crystal & symmetry & system & theory & volume [Å³/atom] \\
\hline
Sn$_{2}$Cd$_{3}$S$_{3}$Se$_{2}$ & #160 & - & DFT-r2SCAN & 29.8 \\
Mo$_{2}$ZnO$_{4}$ & #227 & +0.75% axial strain in the [110] direction & DFT-PBEsol & 10.9 \\
Sr4Ga6O12S & I-43m & - & SevenNet-l3i5+D3(BJ) (machine-learned potential) & 18.7 \\
Co2PtAl4 & R-3m & - & DFT-PBEsol & 13.4 \\